Li3O6SbZn2 (space group C2/m) by r2SCAN => E_form -1.88 eV atom⁻¹
brownmillerite GaO5ScSr2, (211) face by r2SCAN => specific surface energy 1.25 J m-2
MnGa2 intermetallic (space group P4/mmm) by r2SCAN => modulus of elasticity in shear 47 GPa, Young's modulus 116 GPa
Fe5Pt3 (space group P4/mmm), (104) surface by r2SCAN => work function Φ 4.76 eV
FeB-type zirconium monogermanide, (110) face by r2SCAN => work function Φ 3.65 eV
yttrium scandium silicide YSc2Si4 (space group Cmcm) by r2SCAN => bulk modulus K 92 GPa
ErPt intermetallic (space group Pnma) by r2SCAN (remark: 4f moments left out) => net magnetization 0.00 μB/atom
tantalum sulfide Ta6S (space group P-1) by r²SCAN+rVV10 => modulus of elasticity in shear 80 GPa, Young's modulus 214 GPa
GeIn2N4Zn (space group I-42m), (101) face by r²SCAN+rVV10 => specific surface energy 2.16 J m-2
molybdenum nickel phosphide Mo2Ni6P3 (space group Pmmn), (031) face, without spin polarization by r2SCAN => work function Φ 4.53 eV
gamma-dinickel orthosilicate by r²SCAN+U => modulus of elasticity in shear 110 GPa, Young's modulus 283 GPa; vs experiment: shear modulus 106 GPa (spinel, single crystal, 298 K)
Mg36Ir17Ag (space group P4/mmm) by r2SCAN => E_form -0.34 eV atom⁻¹
PrLuO3 (space group Pnma) by r2SCAN (remark: without LO-TO splitting) => highest phonon wavenumber at q = 0 (without LO–TO splitting) 629 cm^-1
palmierite-type Ba3Nb2O8 (space group R-3m), (10-11) face by r2SCAN => specific surface energy 0.61 J m-2
C4Ga4Si (space group P63mc) by G₀W₀@r²SCAN => calculated E_g^QP (G₀W₀) 1.64 eV
cesium strontium hydride CsSrH3 (space group Pm-3m) by r²SCAN+rVV10 => theoretical density 3.29 g cm⁻³